When Sr3Co3O8 (space group Cm) is calculated with r2SCAN+U, the NN Co–O separation is 1.76 Å and the NN Sr–O separation is 2.55 Å. When Na3CaEu2BiSb2 (space group Amm2) is calculated with r2SCAN+rVV10, the NN Na–Bi separation is 3.09 Å, the NN Na–Sb separation is 3.09 Å, the NN Ca–Sb separation is 3.37 Å and the NN Eu–Sb separation is 3.41 Å. When MgNZr6 (space group P-1, no. 2) is calculated with r2SCAN, the NN Zr–N separation is 2.20 Å and the NN Mg–Zr separation is 2.98 Å. When MgMnGe (space group Pnma) is calculated with r2SCAN, the NN Mn–Ge separation is 2.55 Å and the NN Mg–Ge separation is 2.79 Å. We ran r2SCAN+rVV10 on Br9K2Nb3 (space group C2/m, no. 12) and found that its NN Nb–Br separation is 2.59 Å and its NN K–Br separation is 3.15 Å. When K3Ca2PtO6 (space group C2/m) is calculated with r2SCAN, the NN Pt–O separation is 2.03 Å, the NN Ca–O separation is 2.34 Å and the NN K–O separation is 2.63 Å. We ran r2SCAN on MgO6PbTl2 (space group R3, no. 146) and found that its NN Mg–O separation is 2.09 Å, its NN Pb–O separation is 2.15 Å and its NN Tl–O separation is 2.19 Å. When AlFeZr (space group Amm2, no. 38) is calculated with r2SCAN, the closest Fe–Fe contact distance is 2.48 Å, the NN Fe–Al separation is 2.51 Å, the NN Zr–Al separation is 2.94 Å and the NN Zr–Fe separation is 2.95 Å. We ran r2SCAN+U on BrCe3O4 (space group Cmcm, no. 63) and found that its NN Ce–O separation is 2.29 Å and its NN Ce–Br separation is 3.32 Å. We ran r2SCAN+U on Fe3Li5O10Sn2 (space group P-1, no. 2) and found that its NN Fe–O separation is 2.02 Å, its NN Sn–O separation is 2.04 Å and its NN Li–O separation is 2.05 Å. When H3K2Na (space group P-3m1, no. 164) is calculated with r2SCAN, the NN Na–H separation is 2.56 Å and the NN K–H separation is 2.76 Å. When Ga3Ir4TaY2 (space group P-4m2, no. 115) is calculated with r2SCAN, the NN Ir–Ga separation is 2.48 Å, the NN Ta–Ir separation is 2.56 Å and the NN Y–Ga separation is 3.11 Å.